Crystal, Space group, System, Theory, Remark, Isotropic ⁹¹Zr hyperfine coupling a [MHz]
monoclinic zirconium dioxide, "P2_1/c, monoclinic", "oxygen divacancy, charge +1, spin 1/2, on the O site with 4 Zr at a mean 2.21 Å and the O site with 3 Zr at a mean 2.09 Å, about C1 symmetry, nucleus: Zr with 6 O at 2.03 to 2.26 Å, with the most spin", HSE06, "hardly checked against measurements for such a metal; much of the isotropic part may be the PAW potential's error; the isotropic part is numerically unsure by about 3 MHz; the orbital term is left out, and may be large; the isotropic part lacks core polarization", -69.6
HfZrO4, Pc, "Cu on Hf's site, polar orthorhombic phase, Hf and Zr in alternate (001) planes, charge +1, spin 2, about C1 symmetry, nucleus: Zr with 7 O at 2.04 to 2.30 Å, 3.62 Å from the atom with the most spin", r²SCAN on HSE06 geometries, "hardly checked against measurements for such a metal; this charge is never the stable one; a lower, rearranged state exists; the isotropic part is numerically unsure by about 3 MHz; the isotropic part lacks core polarization; in a test radical the isotropic part was over 25% off the all-electron value", -2.80